r²SCAN run on Tl₂UV₂S₆ (thallium uranium vanadium sulfide) [No. 12] finished: energy above the convex hull = 0.0 meV atom⁻¹, E_coh per atom = 4.55 eV/atom, mass per unit volume = 5.92 g/cm³, formation energy with SOC = -1.193 eV/atom
r2SCAN+U run on La2FeGeO6 [P-1] finished: C45 = -7.7 GPa, C46 = -2.6 GPa, C56 = -10.7 GPa
r²SCAN run on La-Ag-Al compound LaAgAl₃ [No. 107] finished: C11 = 138 GPa, C12 = 41.6 GPa, C13 = 63.8 GPa, C33 = 122 GPa, C44 = 57.1 GPa, C66 = 52.5 GPa
HSE06 run on Sr₂CuO₂F [No. 166] finished: calculated direct band gap = 4.31 eV, calculated E_gap with SO coupling = 3.81 eV
r²SCAN run on Ca-Mg-Pt-Al compound Ca₂MgPt₃Al₄ [No. 115] finished: first-neighbor distance r(Pt–Al) = 2.50 Å, first-neighbor distance r(Mg–Al) = 2.65 Å, first-neighbor distance r(Ca–Pt) = 3.19 Å
r2SCAN+rVV10 run on Hg2TeSe [P-4m2] finished: average Bader charge of Hg = 0.30 e, average Bader charge of Te = -0.15 e, average Bader charge of Se = -0.44 e
r2SCAN+U run on Cr-jarosite KCr₃(SO₄)₂(OH)₆ finished: V_zz(S) = -2.03 ×10²¹ V/m², electric field gradient asymmetry η at the sulfur nucleus = 0.00, absolute value of eQV_zz/h at the sulfur nucleus = 3.41 MHz, position of the highest-frequency peak in the sulfur NQR spectrum = 1.71 MHz
r2SCAN+rVV10 run on AgHg₂BSe₄ [No. 82] finished: conduction-band effective mass parallel to the ab plane = 0.031 m₀, electron effective mass along the c axis = 0.080 m₀
r2SCAN + SOC run on SrMnSeO₆ [No. 149] finished: MAE/V = 0.084 MJ/m³, magnetic anisotropy energy (MAE) = 0.059 meV per magnetic atom
r²SCAN run on NiPd₄AlP (nickel palladium aluminum phosphide) [No. 123] finished: occupation n_3d per Ni atom = 8.9, occupied Ni 3d band centre relative to E_F = -1.29 eV, occupation n_4d per Pd atom = 9.2, occupied Pd 4d band centre relative to E_F = -3.71 eV, occupation n_3p per Al atom = 2.1, occupied Al 3p band centre relative to E_F = -4.10 eV
r²SCAN run on Sc-Pt-Cu compound Sc₆PtCu₂ [No. 71] finished: formation energy from the elements = -0.44 eV/atom
r²SCAN run on Ni₇Si₈ (nickel silicide) [No. 10] finished: density of electronic states at ε_F = 0.31 per eV per atom
r²SCAN run on AgTaMoO6 [P-31c] finished: linear pressure coefficient of E_g = -49.9 meV/GPa, calculated slope of E_g versus the natural logarithm of volume = 3.18 eV, calculated direct-gap volume deformation potential a_V = 2.85 eV, bulk modulus = 63.8 GPa
r²SCAN run on Pd₃BiAs (palladium bismuth arsenide) [No. 71] finished: calculated E_gap = 0.00 eV
r²SCAN run on Ca3H5Br [Cmcm] finished: energy above the convex hull = 21 meV atom⁻¹, E_coh per atom = 3.08 eV/atom, mass per unit volume = 2.68 g/cm³
r²SCAN run on Ta5Ga3B [P63/mcm] finished: average interband ε₂ between 800 and 2500 nm = 34
r²SCAN run on Ba-Ni-Ga compound BaNiGa [No. 198] finished: C11 = 67.3 GPa, C12 = 41.2 GPa, C44 = 12.2 GPa
HSE06 run on CePO₄ [No. 14] finished: calculated direct band gap = 4.64 eV
r2SCAN+rVV10 shifted to the HSE06 gap run on Cs2MgS2 [Ibam] finished: static refractive index n(0) = 1.89, electronic contribution to the dielectric constant = 3.58, optical constant n at 589 nm = 1.95, long-wavelength birefringence = 0.023, birefringence (λ = 589 nm) = 0.027, Abbe's number = 23
r²SCAN run on Y-Ni-Zn compound Y₃Ni₄Zn₂ [No. 38] finished: mean Bader atomic volume of yttrium = 15.2 Å^3, mean Bader atomic volume of nickel = 18.4 Å^3, mean Bader atomic volume of zinc = 17.2 Å^3
r²SCAN run on Ti-Mn-Ru compound Ti₃MnRu₄ [No. 123] finished: orbital-resolved DOS at E_F for Ti 3d (eV⁻¹ per Ti atom) = 0.32, orbital-resolved DOS at E_F for Mn 3d (eV⁻¹ per Mn atom) = 0.44, orbital-resolved DOS at E_F for Ru 4d (eV⁻¹ per Ru atom) = 0.36
r2SCAN+rVV10 run on C₁₂H₁₈IN [No. 4] finished: absolute value of eQV_zz/h at the iodine nucleus = 43.1 MHz, position of the highest-frequency peak in the iodine NQR spectrum = 12.6 MHz
r²SCAN run on K₄In₂Si₈O₂₁ [No. 14] finished: occupation n_3p per Si atom = 0.9, VBM-referenced center of mass of the occupied Si 3p partial DOS = -4.50 eV, occupation n_2p per O atom = 5.2, VBM-referenced center of mass of the occupied O 2p partial DOS = -2.55 eV
HSE06 run on Tl₂VI₄Br₂ [No. 12] finished: calculated E_gap = 1.12 eV